DFT results

gaseous CoCp(thf), name: (cyclopentadienyl)(tetrahydrofuran)cobalt / ωB97M-V//ωB97X-D3(BJ) (remark: not checked against measurements; the ion is at best metastable; a dipole-bound anion wouldn't show in this basis) / AEA to a weakly bound anionic complex of fragments -0.27 eV